Simulation summary

Mg3Ga2Sn2 in C2/m, No. 12 | r2SCAN meta-GGA | average imaginary part of the interband relative permittivity (800–2500 nm): 23
Zr5AuIn4 in P4/mmm, No. 123 | r2SCAN meta-GGA | average imaginary part of the interband relative permittivity (800–2500 nm): 33